| formula | symmetry | theory | mean density of states in a window of roughly ±0.4 eV centred on EF [states/eV per atom] | energy of mixing ΔE_mix (reference states: Y₃Au₂Zn and La₃Au₂Zn, both in space group P4/mmm) [meV atom⁻¹] |
|---|---|---|---|---|
| LaY2Au2Zn | I4mm | PBEsol | 0.783 | 16.36 |